First-principles data

r²SCAN+rVV10 predicts that La6P2TeS3 [C2/m, No. 12] has an interband ε2 (0.5 eV) of 35, an interband ε2 (0.75 eV) of 10, an interband ε2 (1 eV) of 3.9, an interband ε2 (1.25 eV) of 2.0, an interband ε2 (1.5 eV) of 1.3 and an interband ε2 (2 eV) of 1.2. r2SCAN predicts that Mg3Ni2Ga [Fd-3m, No. 227] has a unscreened plasma energy of free electrons of 4.26 eV, a plasmonic quality −ε1/ε2 at 633 nm of 0.49, a sunlight absorbed by an opaque piece of 34 %, a daylight through a 10 nm film of 20 % and a mean interband ε2 from 800 to 2500 nm of 31. r²SCAN + spin-orbit coupling gives Sr3TeO6 [R-3, No. 148] a valence spin splitting of 0.00 meV, a valence spin splitting coefficient α of 0.00 eV Å, a conduction spin splitting of 0.00 meV and a conduction spin splitting coefficient α of 0.00 eV Å. r2SCAN gives C20H10ClFN2O [P-1, No. 2] a r2SCAN gap without the coupling of 1.59 eV. HSE06 gives HgTcO4F [C2/m, No. 12] a calculated least direct gap of 3.90 eV, a calculated band gap with spin-orbit coupling of 3.66 eV and a calculated least direct gap with spin-orbit coupling of 3.80 eV. r²SCAN+rVV10 predicts that CsAmCdPo3 [Cmcm] has a mean Bader charge (Cs) of 0.76 e, a mean Bader charge (Am) of 1.40 e, a mean Bader charge (Cd) of 0.37 e and a mean Bader charge (Po) of -0.84 e. r²SCAN+U predicts that SmCrTeO6 [P-31c, No. 163] has a sizes of spin moments without 4f moments (with spin-orbit coupling, Cr) of 2.43 μB. r²SCAN+U+rVV10 gives MnIn3Br5 [I4/mcm] a Neel temperature of 7.2 K, a mean field temperature of 11 K, a Curie Weiss temperature of -11 K, a magnon bandwidth of 1.1 meV, a fastest magnon speed of 0.63 km/s and a slowest magnon speed of 0.49 km/s.